| Formula | Space group | Functional | Average volume per atom [Å³/atom] |
|---|---|---|---|
| Ce3YN4 | Cmmm | DFT-r2SCAN | 16 |